Calculated properties

Task: estimate the r²SCAN result for a disordered solid solution of Cr0.25Zr0.75O2 (P21/c, monoclinic).
Answer: formation energy -3.25 eV/atom

Q: What does r²SCAN give for Sn3GeO8 (Immm)?
A: The energy above hull is 35 meV/atom, the cohesive energy is 4.85 eV/atom, the density is 6.77 g/cm³ and the formation energy with spin-orbit coupling is -1.815 eV/atom.

Q: What does r2SCAN+rVV10 with HSE06 band edges give for In substituting for Sn in Al4SnSe7 (Pc, monoclinic)?
A: The unpaired electrons (charge +1) is 0.00, the unpaired electrons (charge 0) is 1 and the unpaired electrons (charge -1) is 0.00.

Q: What does r²SCAN give for YbRu3B2 (P6/mmm, hexagonal)?
A: The net magnetic moment is 0.15 μB/atom.

Task: estimate the r²SCAN result for CmPt2(111) (Fd-3m, cubic) (top layer a half-occupied layer of Pt, then Cm).
Answer: work function 3.45 eV

Task: estimate the r²SCAN result for rubidium tellurite(110) (C2/m, monoclinic) (top layer O, then Te, Rb and O).
Answer: filled surface states above valence top 0.30 eV and tensile surface stress averaged over directions 0.0 N/m

Task: estimate the HSE06 result for a pair made of C substituting for O and S substituting for O in β-gallium oxide (remark: C_O–S_O(+6) may not be converged; the host may rearrange around C_O–S_O(+6); shallow levels aren't counted).
Answer: highest stable charge 6 e

Task: estimate the r2SCAN with HSE06 band edges result for Li on Cd's site in CdZn4Se4S (Imm2) (in the growth that favours it most) (remark: further charges may be stable).
Answer: formation energy with Fermi level in mid gap -0.07 eV